First-principles data

Within r2SCAN+D3(BJ), monoclinic VSeCl (space group C2/m) (remark: doubtful: it relaxed to a cell whose proportions differ from the given one's by over 8%) is found to have a net magnetic moment μ of 0.7 Bohr magnetons per atom.